Computed values

compound  symmetry  system  functional  remark  result
hexagonal lanthanum oxide  -  Hf–Hf defect pair (HfLa–HfLa), charge -1, spin 1/2, about C1 symmetry, nucleus: Hf with 5 O at 2.05 to 2.16 Å, part of the defect, 7.63 Å from the atom with the most spin  r2SCAN on HSE06 geometries  this charge is never the stable one; the cell is far too small for this state  Voronoi spin population of the atom 0.003 electrons
In-Ga-Zn oxide (amorphous, 2:3:1 metal atomic ratio)  -  In atom (bonded to 5 O and 1 H; to 6 O without the defect; 2.16 Å from the defect) at an O vacancy holding two H (charge +2; as one H on metal and a hydroxyl; the missing O was bonded to 1 In, 2 Ga and 1 Zn; nearest metals Ga at 1.8 Å, Ga at 2.3 Å, In at 2.4 Å, Zn at 2.8 Å and Ga at 3.4 Å)  DFT-r2SCAN  such values missed their lab check, which had only other elements; a learned potential made the glass  ¹¹⁵In quadrupolar coupling constant C_Q 267 MHz; asymmetry η_Q of the quadrupole coupling tensor 0.20
magnesium oxide  #225  Ag at the Mg position (AgMg), charge 0, spin 1/2, about D4h symmetry, nucleus: Mg with 6 O at 2.09 to 2.13 Å, 2.99 Å from the atom with the most spin, mean of 8 alike  r2SCAN on HSE06 geometries  -  ²⁵Mg nuclear quadrupole coupling constant 1.74 MHz; Voronoi spin population of the atom -0.002 electrons
a bilayer of GaSe-type Ga2SSe (Se-Ga-Ga-S from the bottom) on GaSe-type Ga2SSe (S-Ga-Ga-Se from the bottom) with its upper layer shifted 1/6 of the cell's long diagonal from AbbA AbbA stacking  -  sites lettered from the bottom, anions in capitals, AbbA BccB is at 1/3  r2SCAN+rVV10  not checked against measurements  total energy minus that of the AbbA BccB stacking sequence 37.25 meV per unit cell; spacing of the atomic planes bounding the van der Waals gap 3.684 Å; out-of-plane potential difference (top minus bottom, in vacuum) -2.5 mV
CuCl2(001)  -  reaction Cu(tfac)2* → Cu vacancy + Cu(tfac)2(g) (tfac = trifluoroacetylacetonate) at a top Cu atom (originally bonded to 4 Cl), 1.67 nm² cell  r2SCAN+rVV10  not checked against measurements; a lower magnetic state may exist; a state is an ion pair, not a neutral adsorbed molecule; its electronic state is in doubt  energy cost of releasing the etch product from the surface into the gas phase 1.27 eV
zinc-blende SiGe  -  vacancy–P defect pair (VSi–PSi), ordered alloy, lowest-energy configuration for each charge state  HSEsol  the spin is unsure; not checked against measurements  lowest eigenvalue of the elastic dipole tensor in charge state 0 (positive for lattice expansion) -20.9 eV; intermediate principal elastic dipole component, charge 0 (sign convention: positive = expansive) -9.0 eV; P_1 in the 0 charge state (elastic dipole principal values ordered P_1 ≥ P_2 ≥ P_3, positive for dilatation of the crystal) -2.3 eV
S at a subsurface interstitial site of Al-terminated Al₃Ta(110)  -  most stable subsurface site at depths of 2.15 to 5 Å, 1.4 S per nm²  rev-vdW-DF2  metastable, as a structure with a displaced host atom lies over 1 eV lower  maximum displacement of the host atoms 0.64 Å; host deformation energy 3.06 eV
polar Pca2₁ HfO₂ containing Tm on 6.25% of cation sites together with compensating O-site vacancies on 1.56% of O sites  -  zero pressure, single Hf₃₀Tm₂O₆₃ SQS realization, uniform (no nucleation or domain walls) switching via Pbcm with through-plane O displacement past the cations  HSE06 on r2SCAN+rVV10 geometries  not checked against measurements  switching barrier E_b 194.9 meV per formula unit
wurtzite gallium nitride  #186  vacancy–Cd defect pair (VN–CdGa), q = 0  DFT-r2SCAN  such values missed their lab check, which had only other elements  Ga 2p ΔBE (initial state, defective minus perfect crystal, 2-atom average at 2.3 Å from the defect center) 0.67 eV; initial-state chemical shift of the gallium 2p binding energy for one atom 2.4 Å from the centre of the defect, referenced to the perfect lattice 0.72 eV; initial-state chemical shift of the gallium 2p binding energy for one atom 3.1 Å from the centre of the defect, referenced to the perfect lattice -0.14 eV
zinc-blende gallium phosphide  -  H–S defect pair (Hᵢ–S_P), charge 0, C3v symmetry, local vibrational mode: the highest of 3 found about its light atoms, mainly a stretch of Ga-H  HSE06 at r2SCAN's lattice  -  ω_harm (64-site cell, 1 k-point) 1677 1/cm
Ga segregant at the Ta-terminated Cu(111)/WC-type TaN(0001) coincidence interface  -  one solute per 0.66 nm² of interface, lattice-matched at 4:3 surface cells with a 30° twist, mismatch strain of -0.6% and -0.6% taken up by TaN  DFT-r2SCAN  this method missed its lab check; an idealized interface, with no sites tried inside the TaN; the host has moments that may be an artifact; the conductor would break within itself first  Rice-Wang ΔW_sep per solute, solute retained on the cleaved TaN surface (< 0 embrittling) -0.10 eV; ΔW_sep (solute on the TaN fracture surface) -0.02 J m-2
amorphous In-Zn oxide (In:Zn = 1:1)  -  O atom (bonded to 2 In and 1 Zn; 3.55 Å from the defect) at an O vacancy with one H 4.1 Å away (charge -1; as H on metal; the missing O was bonded to 2 In and 2 Zn; the metals nearest to the vacant site are Zn at 1.6 Å, In at 1.8 Å, In at 2.5 Å, In at 3.1 Å and Zn at 3.3 Å)  DFT-r2SCAN  not checked against measurements; a learned potential made the glass; metals trap two of the electrons, and in HSE06 such forms are almost never as stable as charge +1; without the cell's charged background, about 0.2 eV higher per unit of positive charge; with the core hole its sign may differ  initial-state O 1s binding energy relative to the average for oxygen in the defect-free film -0.27 eV; initial-state O 1s core-level shift (CLS) from the same atom's binding energy in the pristine structure 0.08 eV
amorphous In-Ga-O with In:Ga = 2:1  -  O atom (bonded to 4 In at 2.09 to 2.32 Å), pristine, quenched model 5  HSE06 on r2SCAN geometries  such values missed their lab check; a learned potential made the glass; the sign means little, as η is near 1  ¹⁷O QCC (C_Q) 1.42 MHz
am-HfO₂ with a surface F concentration of 6.7 at./nm²  -  O atom (bonded to H and C, and to Hf of the surface; donating an H bond to O) of intact adsorbed acetylacetone (enol), at a coverage of 0.84/nm²  HSE06 ΔSCF on r2SCAN+rVV10 geometries  not checked against measurements; one small patch, and a learned potential made the glass; the surface is metastable, as it has a lower form  core-level O 1s binding-energy shift relative to O bonded to H and C in gaseous Hacac 1.27 eV
cleavage of the Si–O bond in Si(CH₃)(OH)₂-OSiH₃, a molecular model of low-k organosilicate glass, by aqueous H₃PO₄  -  associative attack at 1 molar etchant, with 2 more water molecules included explicitly  LC-ωPBE-D3(BJ)/SMD//B3LYP-D4  this method missed its lab check  Gibbs free energy of association of the separated reactants into the reactant complex at 25 °C 12.6 kJ mol⁻¹; ΔG_TS1 relative to the sum of the isolated reactants (Si–O bond making, T = 25 °C) 63.9 kJ mol⁻¹; ΔG_IM relative to the sum of the isolated reactants (adduct intermediate, T = 25 °C) 54.8 kJ mol⁻¹; G_rel of the second TS (Si–O bond rupture with 3 H transfers, 25 °C, isolated reactants = 0) 74.2 kJ mol⁻¹; ΔG_PC relative to isolated reactants (T = 25 °C) 19.5 kJ mol⁻¹
Mo replacing Si at the Σ5 (310) symmetric tilt boundary about [001] in fluorite-structured NiSi₂  -  one impurity atom per 0.92 nm²  RPBE  not checked against measurements; may depend strongly on the coverage; the fracture surfaces are metastable; the cut leaves faces that lie above the crystal's plain ones  Rice-Wang change in work of separation per solute atom, solute at its most stable site on either fracture surface (negative if embrittling) 0.59 eV